Q: What does r2SCAN ΔSCF on r2SCAN+rVV10 geometries give for a surface Al atom (bonded to 4 O, and to N of the adsorbate; 1.7 Å below the adsorbate-free surface's top heavy atom) beside intact adsorbed SiMe2(NMe2)2 on amorphous Al2O3 with 7.2 OH per nm² (coverage 0.90 per nm²) (remark: its lab check passed, but had no case like this; one small patch, and a learned potential made the glass; the surface is metastable, as it has a lower form; its calibration, in a metal, may not carry over)?
A: The core-level Al 2p3/2 binding energy (from the vacuum level of the adsorbate-free surface, calibrated to one measured line) is 79.96 eV.